Within r2SCAN+DMFT at 600 K with no U on the anions, paramagnetic, Ba3LaTi4O12 (space group P63/mmc) is found to have a first plasmon energy from dynamical mean-field theory, for the best-conducting or mean polarisation of 1.07 eV.
Within r2SCAN+DMFT at 600 K with no U on the anions, paramagnetic, TiLiO₂ (space group Fd3̄m, No. 227) is found to have a first plasmon energy from dynamical mean-field theory, for the best-conducting or mean polarisation of 1.89 eV.
Within r2SCAN+DMFT at 600 K with no U on the anions, paramagnetic, Mg4Ni6Ge2AsO16 (space group C2/m) is found to have a first plasmon energy from dynamical mean-field theory, for the best-conducting or mean polarisation of 1.00 eV.
Ti₂ScN₃ (space group Immm, No. 71) (double counting: following, bands: r2scan, kelvin: 600, wavelength: 633) was studied in r2SCAN+DMFT at 600 K with no U on the anions, paramagnetic, where its first plasmon energy from dynamical mean-field theory, for the best-conducting or mean polarisation equals 2.35 eV.
NbSc₂N₃ (space group I4/mmm, No. 139) (double counting: following, bands: r2scan, kelvin: 600, wavelength: 633) was studied in r2SCAN+DMFT at 600 K with no U on the anions, paramagnetic, where its first plasmon energy from dynamical mean-field theory, for the best-conducting or mean polarisation equals 2.26 eV.
Within r2SCAN+DMFT at 600 K with no U on the anions, paramagnetic, SrVO3 (space group C2221) (double counting: following, bands: r2scan, kelvin: 600, wavelength: 5000) is found to have a first plasmon energy from dynamical mean-field theory, for the best-conducting or mean polarisation of 1.47 eV.
Within r2SCAN+DMFT at 600 K with no U on the anions, paramagnetic, Ni2In3SnO8 (space group C2/m) (double counting: following, bands: r2scan, kelvin: 600, wavelength: 5000) is found to have a first plasmon energy from dynamical mean-field theory, for the best-conducting or mean polarisation of 1.36 eV.